Computed values

C26H24MnN6O2S2 (P-1, No. 2) by r2SCAN+rVV10 → theoretical least direct gap 1.84 eV
AsCr2N (Pmmn, No. 59) by HSE06 hybrid DFT → theoretical least direct gap 0.24 eV